When the recoil ejection of HfBr3 from the surface of clean amorphous HfO2 after addition of HBr at 7.5 nm⁻² (outward normal kick, whole HfBr3 moiety, anchored by 2 Hf-Br and 1 Hf-O bonds, Hf 1.29 Å below the highest atom, 1.19 nm² cell, 0 K) is calculated with r2SCAN (remark: not checked against measurements; a learned potential made the glass), the energy to remove a neutral HfBr3 fragment to infinity without any relaxation is 6.90 eV. We ran r2SCAN on the recoil ejection of N from the surface of GaN(0001), with H on three in four of the top Ga atoms (N sitting 2.31 Å below the top atom, 4-fold coordinated to substrate Ga, kicked straight out along the normal, lateral cell area 1.05 nm², 0 K) (remark: not checked against measurements) and found that its energy to remove a neutral N atom to infinity without relaxation is 8.31 eV.